crystal; case; method; remark; result
interstitial Rh atom in organosilicate glass (SiCOH) with 25% CH2 bridges; defect charge +2, energetically preferred site of each cell, arithmetic mean over cells; r²SCAN; the glass is a bond-switching model; "Bader charge on the Rh atom 0.77 e; net magnetic moment (spin) 1 μB"
Rh(111) (clean surface); "surface Rh atom (bonded to 9 Rh, and to Ru of the adsorbate; level with the adsorbate-free surface's top heavy atom; one of 3 alike) beside intact adsorbed RuCp2, adsorbed at an areal density of 1.01/nm²"; r2SCAN on r2SCAN+rVV10 geometries; "partly dissociated, with a bond stretched by over 18%; at best metastable, as a reacted form is lower"; "net Bader charge of the rhodium atom in the ground state -0.07 e; QTAIM charge of Rh in the presence of the core hole, including the hole's charge -0.19 e; range (max − min) of Rh 3d5/2 shifts over like atoms in the initial-state approximation 0.29 eV"
interstitial Rh in amorphous TiSi2O6; defect charge +2, energetically preferred site of each cell, arithmetic mean over cells; r²SCAN; a learned potential made the glass; "Bader charge on the Rh atom 1.12 e; net magnetic moment (spin) 1 μB"
interstitial Rh in amorphous Na2Si2O5; charge: +1, configurational average over supercells; r²SCAN; a learned potential made the glass; "Bader charge of Rh in the initial state of the migration 0.46 e; total magnetisation at the starting point of the migration path 0.0 μB; distance from Rh to its nearest atom at the start of migration 2.04 Å; strain energy of the glass in the initial state of migration 2.56 eV"